Calculated properties

According to r²SCAN+D3(BJ)-ATM, a neutral Br monovacancy (VBr) in K$_4$H$_2$ClBr (P2/m) (32-atom supercell) has a net spin moment of the cell of 1 μB and a largest spin moment on one atom of 0.019 μB.
According to PBEsol, the (100) surface of Y2PdGe (P21/m) (10.8 Å film) has a work function of 3.1 eV.
At the HSE06 level, Hf substituting for In (HfIn) in delafossite InCuO$_2$ (R-3m) (1 of 7 replaced) shows a calculated widest gap near the Fermi level of 1.524 eV and a calculated gap between filled and empty levels of 0.000 eV.
At the SOGGA level, Ba substituting for Sr (BaSr) in Pd$_6$Sr$_2$BSi (R-3m) (1 of 8 replaced) shows a density of states within about 0.4 eV of the Fermi level of 0.391 states/eV per atom.
According to SevenNet-0 (machine-learned potential), the (110) surface of Zn$_2$PdHf (F-43m) (6.7 Å thick film) has a surface energy of 1.2 J/m².
According to HSE06, the (11-20) surface of trigonal K$_2$SiH$_6$ (7.9 Å thick film) has an ionization potential of 4.4 eV.
At the r²SCAN+rVV10+SOC level, the (100) surface of BaCrO4 (Pnma) (13.5 Å film) shows an ionization potential of 5.9 eV.
According to CHGNet 0.3.0 (machine-learned potential), the (10-11) surface of α-B (R-3m) (12.0 Å film) has a surface energy of 1.1 J/m².
At the GW (G₀W₀@r²SCAN) level, Ga$_4$BaO$_7$ (Pmn2$_1$) shows a calculated widest gap near the Fermi level of 4.975 eV and a calculated gap between filled and empty levels of 4.975 eV.
According to r²SCAN+SOC, the (010) surface of AlLa$_2$Si (Amm2) (6.7 Å thick film) has a density of states within about 0.2 eV of the Fermi level of 1.221 states/eV per atom.
At the r2SCAN level, a neutral N vacancy in InGa4NAs4 (R3m) (40-atom cell) (remark: doubtful: the moment doesn't fit the electron count, so bands are partly filled on this k-mesh) shows a calculated gap between filled and empty levels of 0.000 eV.
According to r²SCAN+rVV10+SOC, the (010) surface of Al$_4$GaIr (I4$_1$/amd) (10.5 Å thick film) has a work function of 4.6 eV.
At the r2SCAN level, VTaGe (P4/nmm) shows an energy of formation of -0.4 eV per atom.
According to r²SCANh, Al$_4$ZnGeN$_6$ (Cm) has a calculated widest gap near the Fermi level of 4.245 eV and a calculated gap between filled and empty levels of 4.245 eV.
According to r2SCAN, Sn substituting for Ga (SnGa) in GaCu$_3$Mg$_2$ (P6$_3$/mmc) (1 of 6 replaced) has a density of states within about 0.4 eV of the Fermi level of 0.248 states/eV per atom.
At the HSE06 level, Si2CSn (P2/m) (remark: doubtful: it includes the strain energy of another functional's geometry) shows an energy of formation of 0.5 eV per atom.
According to PBEsol, Al$_4$CuNi$_5$ (P4/mmm) has a bulk modulus of 178 GPa.
According to HSE06, Au2SbTe (R-3m) (remark: doubtful: it includes the strain energy of another functional's geometry) has an energy of formation of 0.0 eV per atom.
At the r2SCAN level, a neutral Sn self-interstitial ($\mathrm{Sn_{i}}$) in SnInAg$_6$ (P-6m2) (24-atom cell, chemical potentials of the pure elements) (remark: doubtful) shows a defect formation energy of 2.9 eV.
According to r²SCAN+D3(BJ)-ATM, the (001) surface of Sn$_2$Nb (I4/mmm) (4.6 Å thick film) has a density of states within about 0.2 eV of the Fermi level of 0.964 states/eV per atom.
At the r2SCAN level, Lu substituting for Zr (LuZr) in zircon-type ZrSiO$_4$ (1 of 8 replaced) shows a lattice constant a of 6.648 Å, a lattice constant c of 6.005 Å, a mean distance from the doped site to its 8 nearest neighbours of 2.281 Å and a change in volume per atom of 1.010 %.
According to BLYP, WTi2IrO8 (Cmm2) has an energy of formation of -2.4 eV per atom.
According to MACE-MPA-0 (machine-learned potential), Bi$_2$Ti$_6$P (P-62m) has a lowest optical phonon at the zone centre (negative if imaginary) of 81.93 cm⁻¹.
At the PBEsol level, the neutral C interstitial ($\mathrm{C_{i}}$) in PtLa$_6$Se$_3$S$_2$ (P-1) (36-atom cell, chemical potentials of the pure elements) shows a defect formation energy of 2.3 eV.